Calculated properties

When FePb (space group Cmmm) is calculated with DFT (r2SCAN), the density of states N(E) averaged over approximately E_F ± 0.4 eV is 0.552 states/eV per atom, the spin polarisation in the vicinity of the Fermi level is -25.41 %, the Γ-point frequency of the computational cell's topmost phonon branch is 224.6 cm^-1 and the highest spin magnetic moment among all atomic sites is 2.872 μ_B.

We ran WC on CaMgLaAg (space group F-43m) and found that its density of states N(E) averaged over approximately E_F ± 0.2 eV is 0.836 states/eV per atom and its avg. Fermi velocity v_F is 3.418 10⁵ m/s.